Simulation summary

Calculations on an F atom (in F5W; bonded to W; F-W 1.88 Å; one of 4 alike) of the adsorbed product of the step S-H* + WF6 → S-WF5* + HF on SH/H-terminated Ge(100)-(2×1) (one of each per dimer, all SH on the same side of the dimer row) (adsorbed at an areal density of 0.78/nm²) with r2SCAN+rVV10 (remark: the product may have lower forms) yield a height above the adsorbate-free surface's top heavy atom of -0.7 Å.